Computed values

crystal  space group  method  remark  result
Li₂Ti₂Pt₂GaAl  P4̄m2  DFT-r2SCAN  -  minimum lithium–gallium bond distance d_min 2.63 Å; minimum lithium–titanium bond distance d_min 2.63 Å; minimum platinum–aluminum bond distance d_min 2.63 Å; minimum titanium–platinum bond distance d_min 2.63 Å
DyMg₂Cu₉  P6₃/mmc  DFT-r2SCAN  -  450 nm reflectance 60 %; 550 nm reflectance 66 %; 633 nm reflectance 77 %; 650 nm reflectance 79 %
Rb2POF5  I4mm  r2SCAN shifted to the HSE06 gap  -  index of refraction at 589 nm for light polarized perpendicular to the c-axis 1.43; n_c(589 nm) 1.44
CaFeBN  P4/nmm  DFT-r2SCAN  -  450 nm reflectance 30 %; 550 nm reflectance 36 %; 633 nm reflectance 34 %; 650 nm reflectance 33 %
InNbSeS  P3m1  DFT-r2SCAN  -  cell volume per atom 22 Å³/atom
Sc2NiPt3Ga2  P3m1  DFT-r2SCAN  metallic, and in good metals electrons carry most of the heat  Pugh's ductility index (B/G) 3.43; longitudinal speed of sound 4.41 km s⁻¹; transverse elastic wave velocity v_t 2.02 km s⁻¹; average sound velocity 2.28 km s⁻¹; Debye temperature θ_D 267 K; κ_L,min 0.73 W/(m·K)
Lu₂CoGe₂  C2/m  DFT-r2SCAN  -  bulk modulus K 103 GPa
ZnH₂SBr₂  Cmc2₁  r2SCAN+rVV10  -  calculated E_g 3.3 eV